DFT results

compound; case; theory; remark; electron barrier shift ΔΦe at the upper interface (nonstoichiometric minus stoichiometric) [eV]
ferroelectric o-phase (Pca21) Hf₀.₅Zr₀.₅O₂ (001) layer between two grounded W (110) contacts; 8 cation planes thick, ordered alloy, bcc W strained to fit the film, abrupt single-domain model, polarization counted from cubic fluorite, with 1/2 O removed and 1/2 F added for each outermost cation at its top interface, polarized toward the top interface; TASK on r²SCAN+rVV10 geometries; not checked against measurements; -0.13
Pt(111)/wz-Al₀.₆₇Sc₀.₃₃N(0001)/Pt(111) heterostructure under short-circuit conditions; 8 cation planes thick, ordered alloy with zigzag chains of the rarer cation, fcc Pt strained to fit the film, abrupt single-domain model, with 1/3 H added for each outermost cation at its top interface, polarized toward the top interface; r²SCAN+rVV10; not checked against measurements; -0.07
ferroelectric o-phase (Pca21) Hf₀.₅Zr₀.₅O₂ (111) layer between two grounded Ru (0001) contacts; 6 cation planes thick, ordered alloy, hcp Ru strained to fit the film, abrupt single-domain model, polarization counted from cubic fluorite, with Al in place of all the outermost cations and 1/2 O removed for each outermost cation at its top interface, polarized away from the top interface; LDA on r²SCAN+rVV10 geometries; not checked against measurements; 0.10
ferroelectric o-phase (Pca21) Hf₀.₅Zr₀.₅O₂ (001) layer between two grounded Mo (110) contacts; 8 cation planes thick, ordered alloy, bcc Mo strained to fit the film, abrupt single-domain model, polarization counted from cubic fluorite, with Al in place of all the outermost cations and 1/2 O removed for each outermost cation at its top interface, polarized away from the top interface; TASK on r²SCAN+rVV10 geometries; not checked against measurements; 1.12
a shorted capacitor of tetragonal (P4mm) PbTiO3 (001) between RuO2-ended SrRuO3(001) electrodes; 17 cation planes thick, ending in PbO, cubic perovskite SrRuO3 strained to fit the film, abrupt single-domain model, with Sr in place of all the outermost cations at its top interface, polarized away from the top interface; PBEsol on r²SCAN+rVV10 geometries; "not checked against measurements; sensitive to spin; a band edge is near the Fermi level in r2SCAN+rVV10, so carriers may spill into the film; a band edge is near the Fermi level in r2SCAN+rVV10, so carriers may spill into the film in the reference capacitor"; 0.26